Calculated properties

formula & space group & functional & result \\
\hline
K2GeSe3 & C2/m & r2SCAN+rVV10 & DOS effective mass m$_{d}$* of the conduction band 0.96 m₀; effective density of states at the conduction band edge at room temperature 2.3e+19 per cm³; gap to the next-higher conduction band 0.88 eV; m$_{h}$* 1.4 m₀; effective hole mass for density of states calculations 2.9 m₀; hole effective density of states (Nv) at room temperature 1.2e+20 per cm³ \\
CsTl2NbS4 & I-42m & r2SCAN+rVV10 & DOS effective mass m$_{d}$* of the conduction band 3.3 m₀; effective density of states at the conduction band edge at room temperature 1.5e+20 per cm³; gap to the next-higher conduction band 0.00 eV; m$_{h}$* 0.79 m₀; effective hole mass for density of states calculations 1.6 m₀; hole effective density of states (Nv) at room temperature 5.1e+19 per cm³ \\
CsK$_{2}$AgS$_{2}$ & Pnnm, No. 58 & r2SCAN+rVV10 & DOS effective mass m$_{d}$* of the conduction band 0.58 m₀; effective density of states at the conduction band edge at room temperature 1.1e+19 per cm³; gap to the next-higher conduction band 1.04 eV; m$_{h}$* 2.5 m₀; effective hole mass for density of states calculations 6.1 m₀; hole effective density of states (Nv) at room temperature 3.8e+20 per cm³ \\
CuRhSe$_{2}$ & P2$_{1}$/m, No. 11 & r2SCAN & DOS effective mass m$_{d}$* of the conduction band 0.75 m₀; effective density of states at the conduction band edge at room temperature 1.6e+19 per cm³; gap to the next-higher conduction band 0.75 eV; m$_{h}$* 1.7 m₀; effective hole mass for density of states calculations 4.3 m₀; hole effective density of states (Nv) at room temperature 2.3e+20 per cm³ \\
CsTmCoS3 & Cmcm & r2SCAN+rVV10 & DOS effective mass m$_{d}$* of the conduction band 4.9 m₀; effective density of states at the conduction band edge at room temperature 2.7e+20 per cm³; spacing of the two lowest conduction bands in the spin channel of the CBM 0.17 eV; m$_{h}$* 1.3 m₀; effective hole mass for density of states calculations 2.5 m₀; hole effective density of states (Nv) at room temperature 1e+20 per cm³ \\
Ba3MnThS6 & R-3c & r2SCAN+rVV10 & DOS effective mass m$_{d}$* of the conduction band 7.9 m₀; effective density of states at the conduction band edge at room temperature 5.6e+20 per cm³; spacing of the two lowest conduction bands in the spin channel of the CBM 0.00 eV; m$_{h}$* 2.8 m₀; effective hole mass for density of states calculations 7.0 m₀; hole effective density of states (Nv) at room temperature 4.6e+20 per cm³ \\
MnAl2(PO4)2(OH)2·8H2O & P-1 & r2SCAN+U & DOS effective mass m$_{d}$* of the conduction band 0.32 m₀; effective density of states at the conduction band edge at room temperature 4.6e+18 per cm³; spacing of the two lowest conduction bands in the spin channel of the CBM 1.68 eV; energy separation to the opposite-spin conduction band minimum 0.11 eV; effective hole mass for density of states calculations 15 m₀; hole effective density of states (Nv) at room temperature 1.4e+21 per cm³ \\
CaFeSi$_{4}$O$_{10}$ & P4/ncc, No. 130 & r2SCAN+U & DOS effective mass m$_{d}$* of the conduction band 0.69 m₀; effective density of states at the conduction band edge at room temperature 1.4e+19 per cm³; spacing of the two lowest conduction bands in the spin channel of the CBM 0.37 eV; energy separation to the opposite-spin conduction band minimum 0.15 eV; effective hole mass for density of states calculations 15 m₀; hole effective density of states (Nv) at room temperature 1.5e+21 per cm³ \\
UNp4S10 & I4/m & r2SCAN & DOS effective mass m$_{d}$* of the conduction band 7.1 m₀; effective density of states at the conduction band edge at room temperature 4.8e+20 per cm³; spacing of the two lowest conduction bands in the spin channel of the CBM 0.01 eV; energy separation to the opposite-spin conduction band minimum 0.96 eV; m$_{h}$* 6.8 m₀; effective hole mass for density of states calculations 10 m₀ \\
CaY$_{2}$Se$_{4}$ & Cmcm, No. 63 & r2SCAN+rVV10 & DOS effective mass m$_{d}$* of the conduction band 0.74 m₀; effective density of states at the conduction band edge at room temperature 1.6e+19 per cm³; gap to the next-higher conduction band 0.03 eV; m$_{h}$* 0.70 m₀; effective hole mass for density of states calculations 1.0 m₀; hole effective density of states (Nv) at room temperature 2.6e+19 per cm³ \\
SrAg$_{2}$CoF$_{8}$ & P1, No. 1 & r2SCAN+U & DOS effective mass m$_{d}$* of the conduction band 7.8 m₀; effective density of states at the conduction band edge at room temperature 5.5e+20 per cm³; spacing of the two lowest conduction bands in the spin channel of the CBM 0.38 eV; effective hole mass for density of states calculations 30 m₀; hole effective density of states (Nv) at room temperature 4.1e+21 per cm³; E(VB) − E(VB−1) in the spin channel of the valence-band maximum 0.00 eV \\
K$_{2}$UO$_{2}$(C$_{2}$O$_{4}$)(SO$_{4}$)·3H$_{2}$O & P$\bar{1}$, No. 2 & r2SCAN+U & DOS effective mass m$_{d}$* of the conduction band 36 m₀; effective density of states at the conduction band edge at room temperature 5.4e+21 per cm³; gap to the next-higher conduction band 0.00 eV; m$_{h}$* 14 m₀; effective hole mass for density of states calculations 8.5 m₀; hole effective density of states (Nv) at room temperature 6.2e+20 per cm³ \\
K2SeF6 & P-3m1 & r2SCAN & DOS effective mass m$_{d}$* of the conduction band 3.2 m₀; effective density of states at the conduction band edge at room temperature 1.4e+20 per cm³; gap to the next-higher conduction band 0.83 eV; m$_{h}$* 5.0 m₀; effective hole mass for density of states calculations 9.6 m₀; hole effective density of states (Nv) at room temperature 7.4e+20 per cm³ \\
RbKFe$_{4}$S$_{6}$ & Amm2, No. 38 & r2SCAN & DOS effective mass m$_{d}$* of the conduction band 15 m₀; effective density of states at the conduction band edge at room temperature 1.5e+21 per cm³; spacing of the two lowest conduction bands in the spin channel of the CBM 0.00 eV; m$_{h}$* 7.8 m₀; effective hole mass for density of states calculations 9.2 m₀; hole effective density of states (Nv) at room temperature 7e+20 per cm³ \\
Na$_{3}$PbF$_{6}$ & R3, No. 146 & r2SCAN & DOS effective mass m$_{d}$* of the conduction band 2.6 m₀; effective density of states at the conduction band edge at room temperature 1.1e+20 per cm³; m$_{h}$* 6.8 m₀; effective hole mass for density of states calculations 7.2 m₀; hole effective density of states (Nv) at room temperature 4.8e+20 per cm³; E(VB) − E(VB−1) in the spin channel of the valence-band maximum 2.65 eV \\
KTaWO$_{6}$ & Ima2, No. 46 & r2SCAN & DOS effective mass m$_{d}$* of the conduction band 1.5 m₀; effective density of states at the conduction band edge at room temperature 4.5e+19 per cm³; gap to the next-higher conduction band 0.09 eV; m$_{h}$* 2.7 m₀; effective hole mass for density of states calculations 5.2 m₀; hole effective density of states (Nv) at room temperature 3e+20 per cm³ \\
PtTi$_{3}$S$_{8}$ & R$\bar{3}$m, No. 166 & r2SCAN+rVV10 & DOS effective mass m$_{d}$* of the conduction band 0.96 m₀; effective density of states at the conduction band edge at room temperature 2.4e+19 per cm³; gap to the next-higher conduction band 0.00 eV; m$_{h}$* 0.34 m₀; effective hole mass for density of states calculations 0.90 m₀; hole effective density of states (Nv) at room temperature 2.2e+19 per cm³ \\
Mg$_{3}$MnO$_{2}$(BO$_{3}$)$_{2}$ & C2/m, No. 12 & r2SCAN+U & DOS effective mass m$_{d}$* of the conduction band 11 m₀; effective density of states at the conduction band edge at room temperature 8.7e+20 per cm³; spacing of the two lowest conduction bands in the spin channel of the CBM 0.13 eV; energy separation to the opposite-spin conduction band minimum 0.75 eV; m$_{h}$* 1.4 m₀; effective hole mass for density of states calculations 0.98 m₀ \\
CaWON$_{2}$ & P1, No. 1 & r2SCAN & DOS effective mass m$_{d}$* of the conduction band 1.2 m₀; effective density of states at the conduction band edge at room temperature 3.2e+19 per cm³; gap to the next-higher conduction band 0.57 eV; m$_{h}$* 1.1 m₀; effective hole mass for density of states calculations 2.2 m₀; hole effective density of states (Nv) at room temperature 8.4e+19 per cm³ \\
La2ScTiO6 & P21/c & r2SCAN+U & DOS effective mass m$_{d}$* of the conduction band 0.86 m₀; effective density of states at the conduction band edge at room temperature 2e+19 per cm³; spacing of the two lowest conduction bands in the spin channel of the CBM 0.15 eV; energy separation to the opposite-spin conduction band minimum 0.28 eV; m$_{h}$* 7.9 m₀; effective hole mass for density of states calculations 11 m₀ \\
CdGaAlS4 & I-4 & r2SCAN & DOS effective mass m$_{d}$* of the conduction band 0.26 m₀; effective density of states at the conduction band edge at room temperature 3.4e+18 per cm³; gap to the next-higher conduction band 1.04 eV; m$_{h}$* 2.4 m₀; effective hole mass for density of states calculations 14 m₀; hole effective density of states (Nv) at room temperature 1.3e+21 per cm³ \\
NaPuSn$_{2}$Br$_{8}$ & P$\bar{1}$, No. 2 & r2SCAN+rVV10 & DOS effective mass m$_{d}$* of the conduction band 8.1 m₀; effective density of states at the conduction band edge at room temperature 5.7e+20 per cm³; spacing of the two lowest conduction bands in the spin channel of the CBM 0.01 eV; energy separation to the opposite-spin conduction band minimum 1.48 eV; effective hole mass for density of states calculations 19 m₀; hole effective density of states (Nv) at room temperature 2.1e+21 per cm³ \\
β-LaS$_{2}$ & - & r2SCAN & DOS effective mass m$_{d}$* of the conduction band 0.45 m₀; effective density of states at the conduction band edge at room temperature 7.6e+18 per cm³; gap to the next-higher conduction band 0.31 eV; m$_{h}$* 0.79 m₀; effective hole mass for density of states calculations 2.6 m₀; hole effective density of states (Nv) at room temperature 1.1e+20 per cm³ \\
RbKZnF4 & I4mm & r2SCAN & DOS effective mass m$_{d}$* of the conduction band 0.51 m₀; effective density of states at the conduction band edge at room temperature 9.1e+18 per cm³; gap to the next-higher conduction band 2.81 eV; m$_{h}$* 1.5 m₀; effective hole mass for density of states calculations 3.3 m₀; hole effective density of states (Nv) at room temperature 1.5e+20 per cm³ \\
TlGaO$_{2}$ & Ima2, No. 46 & r2SCAN & DOS effective mass m$_{d}$* of the conduction band 1.4 m₀; effective density of states at the conduction band edge at room temperature 4e+19 per cm³; gap to the next-higher conduction band 1.49 eV; m$_{h}$* 1.6 m₀; effective hole mass for density of states calculations 3.1 m₀; hole effective density of states (Nv) at room temperature 1.3e+20 per cm³ \\
KPbTbBr$_{6}$ & P$\bar{3}$1c, No. 163 & r2SCAN+rVV10 & DOS effective mass m$_{d}$* of the conduction band 4.8 m₀; effective density of states at the conduction band edge at room temperature 2.6e+20 per cm³; gap to the next-higher conduction band 0.00 eV; m$_{h}$* 6.0 m₀; effective hole mass for density of states calculations 11 m₀; hole effective density of states (Nv) at room temperature 8.7e+20 per cm³ \\
C$_{5}$H$_{15}$Cl$_{2}$NPW & P$\bar{1}$, No. 2 & r2SCAN+rVV10 & DOS effective mass m$_{d}$* of the conduction band 4.7 m₀; effective density of states at the conduction band edge at room temperature 2.6e+20 per cm³; gap to the next-higher conduction band 0.62 eV; m$_{h}$* 8.8 m₀; effective hole mass for density of states calculations 8.4 m₀; hole effective density of states (Nv) at room temperature 6.1e+20 per cm³ \\
Na$_{3}$Ce$_{3}$PaS$_{8}$ & R$\bar{3}$m, No. 166 & r2SCAN+rVV10 & DOS effective mass m$_{d}$* of the conduction band 2.1 m₀; effective density of states at the conduction band edge at room temperature 7.5e+19 per cm³; spacing of the two lowest conduction bands in the spin channel of the CBM 0.02 eV; energy separation to the opposite-spin conduction band minimum 0.23 eV; m$_{h}$* 27 m₀; effective hole mass for density of states calculations 7.6 m₀ \\
Cs$_{2}$RbSb$_{2}$Cl$_{9}$ & P$\bar{3}$m1, No. 164 & r2SCAN+rVV10 & DOS effective mass m$_{d}$* of the conduction band 2.5 m₀; effective density of states at the conduction band edge at room temperature 9.7e+19 per cm³; gap to the next-higher conduction band 0.00 eV; m$_{h}$* 0.98 m₀; effective hole mass for density of states calculations 1.2 m₀; hole effective density of states (Nv) at room temperature 3.5e+19 per cm³ \\
AgCuO$_{2}$ & P6$_{3}$/mmc, No. 194 & r2SCAN & DOS effective mass m$_{d}$* of the conduction band 2.8 m₀; effective density of states at the conduction band edge at room temperature 1.2e+20 per cm³; spacing of the two lowest conduction bands in the spin channel of the CBM 1.14 eV; m$_{h}$* 0.66 m₀; effective hole mass for density of states calculations 2.2 m₀; hole effective density of states (Nv) at room temperature 8.2e+19 per cm³ \\
RhPTe & Pbca, No. 61 & r2SCAN & DOS effective mass m$_{d}$* of the conduction band 1.6 m₀; effective density of states at the conduction band edge at room temperature 5.2e+19 per cm³; gap to the next-higher conduction band 0.08 eV; m$_{h}$* 0.48 m₀; effective hole mass for density of states calculations 1.2 m₀; hole effective density of states (Nv) at room temperature 3.3e+19 per cm³ \\
SrFe$_{2}$O(BO$_{3}$)$_{2}$ & R32, No. 155 & r2SCAN+U & DOS effective mass m$_{d}$* of the conduction band 28 m₀; effective density of states at the conduction band edge at room temperature 3.6e+21 per cm³; spacing of the two lowest conduction bands in the spin channel of the CBM 0.00 eV; m$_{h}$* 11 m₀; effective hole mass for density of states calculations 12 m₀; hole effective density of states (Nv) at room temperature 9.9e+20 per cm³ \\